Calculated properties

formula  space group  method  energy separation between the two highest valence bands [eV]
Na4MnN3 (sodium manganese nitride)  C2/c, monoclinic  r2SCAN meta-GGA  0.11
C38H32O4Si4  P-1, triclinic  r2SCAN+rVV10  0.24
C8H9N3  P21/c, monoclinic  r2SCAN+rVV10  0.00
C16H14N4O6  C2/c, monoclinic  r2SCAN+rVV10  0.00
KVO2F2  P21/m, monoclinic  r2SCAN meta-GGA  0.29
Tl2SeS4  C2/m, monoclinic  r2SCAN+rVV10  0.82
BaS6 (barium sulfide)  Pbca, orthorhombic  r2SCAN+rVV10  0.00
RbZn4Sb3O12  R3  r2SCAN meta-GGA  0.00
KZn(BH4)3  R3, rhombohedral  r2SCAN meta-GGA  0.00
Cu2MoO4 (copper molybdenum oxide)  Fd-3m, cubic  r2SCAN meta-GGA  0.00
CdSe (cadmium selenide)  I4/m, tetragonal  r2SCAN+rVV10  0.29
RbOH·H2O  Cmc21, orthorhombic  r2SCAN meta-GGA  0.00